A phosphorus-for-selenium substitution (site 3 of 3) in a sheet of ordered Sb$_{2}$Se$_{1.5}$Te$_{1.5}$ (1 out of 6) was studied in SCAN (remark: doubtful: it includes the strain energy of another functional's geometry), where its substitution energy equals 1.5 eV. A calcium-for-strontium substitution in fluorite-type SrCl$_{2}$ (1 out of 16) was studied in PBEsol, where its substitution energy equals 0.5 eV. An aluminum-for-carbon substitution in MoCSi (I4mm, no. 107) (1 out of 9) was studied in PBEsol, where its substitution energy equals -1.4 eV. N substituting for O (site 3 of 8) in SnSiO4 (P21) (1 in 16) was studied in PBEsol, where its substitution energy equals 5.2 eV. A sulfur-for-nitrogen substitution (site 4 of 4) in Si$_{2}$GeN$_{4}$ (P2$_{1}$/m, no. 11) (1 out of 16) was studied in PET-OMat-S (machine-learned potential), where its substitution energy equals 3.6 eV. Within PBEsol, a silicon-for-nitrogen substitution in Al$_{3}$NP$_{2}$ (C222, no. 21) (1 out of 4) is found to have a substitution energy of 3.2 eV. Within r2SCAN, a chlorine-for-sulfur substitution in a sheet of TiSnSSe$_{3}$ (1 out of 6) (remark: doubtful: it includes the strain energy of another functional's geometry) is found to have a substitution energy of -1.6 eV. A nickel-for-lithium substitution (3-fold site) in LiCaSn (P$\bar{6}$m2, no. 187) (1 out of 12) was studied in rev-vdW-DF2 (remark: doubtful: it includes the strain energy of another functional's geometry), where its substitution energy equals 1.0 eV. Within PBEsol, an oxygen-for-carbon substitution in Si$_{2}$CGe (Pmm2, no. 25) (1 out of 8) is found to have a substitution energy of -3.5 eV. A zirconium-for-indium substitution in corundum-type In$_{2}$O$_{3}$ (1 out of 12) was studied in PET-OMat-S+D3(BJ) (machine-learned potential), where its substitution energy equals -4.3 eV. A lead-for-indium substitution (next to 1 As and 3 P) in In$_{3}$Al$_{2}$P$_{2}$As$_{3}$ (Cm, no. 8) (1 out of 9) was studied in PET-OMat-S+D3(BJ) (machine-learned potential), where its substitution energy equals 1.3 eV. Cd substituting for Ga in CuAu-I ordered InGaAs2 (P-4m2) (1 in 8) was studied in LDA (remark: doubtful: it includes the strain energy of another functional's geometry), where its substitution energy equals 0.9 eV. Cd substituting for In (next to 3 P and 1 Sb) in In4Al4P4Sb3As (R3m) (1 in 8) was studied in PET-OMat-S (machine-learned potential), where its substitution energy equals 0.5 eV. Within MACE-MPA-0+D3(BJ) (machine-learned potential), a lutetium-for-hafnium substitution in CdI2-type HfS$_{2}$ (doped at 1 in 9, biaxially strained by +3% in the (0001) plane) is found to have a substitution energy of -0.4 eV. Within PBEsol, a chlorine-for-bromine substitution in Cu$_{2}$SeBr (R3m, no. 160) (1 out of 7) is found to have a substitution energy of -0.1 eV. An antimony-for-cadmium substitution in CdZn$_{2}$S$_{3}$ (P3m1, no. 156) (1 out of 4) was studied in r2SCAN, where its substitution energy equals 3.2 eV.